{"compound": "zinc blende AlN with Zn on 12.5% of the cation sites and Ti on 12.5% of the cation sites", "system": "stress-free, one quasi-random Al36Zn6Ti6N48 cell", "method": "r²SCAN", "remark": "not checked against measurements", "energy relative to the wurtzite phase [meV per formula unit]": 12.9}
{"compound": "rock-salt GaN doped with 33.3 at.% Y (cation basis)", "system": "stress-free, one quasi-random Ga32Y16N48 cell", "method": "r2SCAN+rVV10", "remark": "this method missed its lab check", "energy relative to the wurtzite phase [meV per formula unit]": 403.4}
{"compound": "zinc blende AlN co-doped with 16.7% Ca and 16.7% Hf on the cation sites", "system": "stress-free, one quasi-random Al32Ca8Hf8N48 cell", "method": "HSE06 on r2SCAN+rVV10 geometries", "remark": "not checked against measurements", "energy relative to the wurtzite phase [meV per formula unit]": 76.7}
{"compound": "h-BN-like GaN with 50% Gd substitution on the cation sublattice, layers constrained to be planar", "system": "stress-free, one quasi-random Ga24Gd24N48 cell", "method": "HSE06 on r2SCAN+rVV10 geometries", "remark": "not checked against measurements", "energy relative to the wurtzite phase [meV per formula unit]": 175.2}
{"compound": "rock-salt Al0.83Sc0.17N doped with 2.08 at.% Lu (cation basis)", "system": "stress-free, one quasi-random Al39Sc8LuN48 cell", "method": "r²SCAN", "remark": "the same calculation in r2SCAN+rVV10 missed its lab check", "energy relative to the wurtzite phase [meV per formula unit]": 256.7}
{"compound": "planar-constrained hexagonal h-GaN with 12.5% of the cations replaced by Zn and 12.5% by Zr", "system": "stress-free, one quasi-random Ga36Zn6Zr6N48 cell", "method": "LDA", "remark": "not checked against measurements", "energy relative to the wurtzite phase [meV per formula unit]": 302.1}
{"compound": "silicon-doped zinc blende Al0.67Sc0.33N, 6.25% of cation sites, with vacancy compensation on 2.08% of cation sites", "system": "stress-free, one quasi-random Al28Sc16Si3N48 cell", "method": "r2SCAN+rVV10", "remark": "not checked against measurements", "energy relative to the wurtzite phase [meV per formula unit]": 101.4}
{"compound": "rock-salt Al0.67Sc0.33N doped with 25 at.% Ga (cation basis)", "system": "stress-free, one quasi-random Al20Sc16Ga12N48 cell", "method": "LDA", "remark": "the same calculation in r2SCAN+rVV10 missed its lab check", "energy relative to the wurtzite phase [meV per formula unit]": 133.2}
{"compound": "zinc blende ZnO co-doped with 4.17% Li and 4.17% In on the cation sites", "system": "stress-free, one quasi-random Zn44Li2In2O48 cell", "method": "GGA-PBEsol", "remark": "not checked against measurements", "energy relative to the wurtzite phase [meV per formula unit]": 23.3}
{"compound": "rock salt GaN with Li on 12.5% of the cation sites and Nb on 12.5% of the cation sites", "system": "stress-free, one quasi-random Ga36Li6Nb6N48 cell", "method": "LDA", "remark": "the same calculation in r2SCAN+rVV10 missed its lab check", "energy relative to the wurtzite phase [meV per formula unit]": 361.1}
{"compound": "sphalerite-structure Al0.67Sc0.33N:La (8.33 at.% of cations)", "system": "stress-free, one quasi-random Al28Sc16La4N48 cell", "method": "r2SCAN+rVV10", "remark": "not checked against measurements", "energy relative to the wurtzite phase [meV per formula unit]": 120.6}
{"compound": "sphalerite-structure Al0.67Sc0.33N:Y (16.7 at.% of cations)", "system": "stress-free, one quasi-random Al24Sc16Y8N48 cell", "method": "LDA", "remark": "not checked against measurements", "energy relative to the wurtzite phase [meV per formula unit]": 157.1}